harmonic transition-state theory on optB88-vdW//rev-vdW-DF2 gives the surface step SiH3N(CH3)2* → N(CH3)2* + SiH3* on Si-terminated tetragonal MoSi2(112) with a preadsorbed CO coverage of 8.1 nm⁻² (supercell area of 1.24 nm²) (remark: the same calculation in rev-vdW-DF2 missed its lab check on clean surfaces' barriers; the layer has a lower arrangement that the search missed; the surface itself rearranges; counts from the reactant's rearranged layer; the top may be too high, as its layer is in a higher form than the reactant's; may include a further rebuilding of the surface; may be too fast, as any rise to the separated fragments isn't counted) a base-10 logarithm of the reaction probability per incident gas molecule at 300 °C, if not blocked by the layer of -25.7. harmonic transition-state theory on rev-vdW-DF2 gives the reaction AlH3(N(CH3)3)* → AlH3* + N(CH3)3* on Al-terminated θ-CuAl2(001) precovered with 6.2 I per nm² (supercell area of 1.46 nm²) (remark: this method missed its lab check on clean surfaces' barriers; the surface itself rearranges; any barrier to entering the layer is left out; no saddle, and the path may rise further; may be too fast, as any rise to the separated fragments isn't counted) a base-10 logarithm of the reaction probability per incident gas molecule at 300 °C, if not blocked by the layer of -4.6. harmonic transition-state theory on rev-vdW-DF2 predicts that breakdown of Mo(C6H6)2 already adsorbed on molybdenum (321) into Mo(C6H6)* and C6H6* (remark: this method missed its lab check on barriers; close to its periodic image, so may depend on the cell's size; the barrier may be too low, as DFT didn't follow the whole path; DFT didn't follow the whole path; an earlier saddle may be higher) has a log10 of the fraction of gas-phase collisions with the surface that lead to reaction at 300 °C of 0.0. harmonic transition-state theory on r2SCAN+rVV10//rev-vdW-DF2 gives Si3H8* dissociation into SiH3SiH2SiH2* and H* on Si-terminated Mo3Si(110) with 17.0 preadsorbed O atoms per nm² (supercell area of 1.35 nm²) (remark: the same calculation in rev-vdW-DF2 missed its lab check on clean surfaces' barriers; the layer has a lower arrangement that the search missed; the surface itself rearranges; counts from the reactant's rearranged layer; the top may be too high, as its layer is in a higher form than the reactant's; the search may have missed a lower arrangement of the layer; may include a further rebuilding of the surface; a lower path, on which other bonds change too, may exist) a base-10 logarithm of the reaction probability per incident gas molecule at 300 °C, if not blocked by the layer of -9.6.